zinc-blende CdTe [F-43m], Y on Cd's site, charge +1, atom: Cd with 4 Te at 2.82 to 2.89 Å, 4.7 Å from the defect
functional: DFT (r2SCAN)
QTAIM atomic charge of Cd in the ground state: 0.60 e
Δq_Bader(Cd) relative to the pristine bulk: 0.00 e

NbC (niobium carbide) [Fm3̄m], Cd diffusing by the vacancy mechanism, substituting for Nb, as a complex with a vacant Nb site
functional: DFT (r2SCAN)
cadmium Bader net charge in the minimum-energy state: 0.97 e
magnetic moment of Cd in the lowest-energy state: 0 μB
ΔV_rel (ground state): 1.2 Å³
nearest cadmium-carbon separation in the lowest-energy state: 2.34 Å